Compound, Symmetry, Case, Theory, Result
ScHfN (scandium hafnium nitride), #187, P = 2.5 GPa, OFR2, density of states within about 0.2 eV of the Fermi level 0.364 states/eV per atom
Au-Zn compound Au5Zn3, #123, ε_biax = +0.5% in the (001) plane, LDA, density of states within about 0.2 eV of the Fermi level 0.231 states/eV per atom
ZnV2Se4 (zinc vanadium selenide), #12, "(001) plane strained biaxially by +1.5%, remaining dimensions unchanged", r²SCAN, "density of states within about 0.2 eV of the Fermi level 0.440 states/eV per atom; energy relative to the unstrained cell 4.470 meV/atom; mean in-plane stress, positive in tension 2.519 GPa"
B1 HfC, -, -, SCAN, density of states within about 0.2 eV of the Fermi level 0.123 states/eV per atom
Zr-Nb-Ga compound ZrNbGa, #139, [110] axis strained uniaxially by +1%, r²SCAN, "density of states within about 0.2 eV of the Fermi level 0.815 states/eV per atom; energy relative to the unstrained cell 1.300 meV/atom; uniaxial stress, positive in tension 2.501 GPa"
VNi2Te6 (vanadium nickel telluride), #12, P = 6 GPa, BEEF-vdW, density of states within about 0.2 eV of the Fermi level 0.675 states/eV per atom; spin polarisation near the Fermi level 20.98 %; largest spin moment on one atom 1.515 μB
La4Tl2O (lanthanum thallium oxide), #139, -, GGA-PBEsol, density of states within about 0.2 eV of the Fermi level 0.829 states/eV per atom; shear modulus (Hill average) 20.22 GPa; Young's modulus (Hill average) 54.42 GPa; elastic constant C11 111.6 GPa; elastic constant C12 39.96 GPa; elastic constant C13 42.67 GPa
RaSrCaFeO6, F-43m, -, r²SCAN, density of states within about 0.2 eV of the Fermi level 0.413 states/eV per atom; spin polarisation near the Fermi level -99.94 %; largest spin moment on one atom 2.385 μB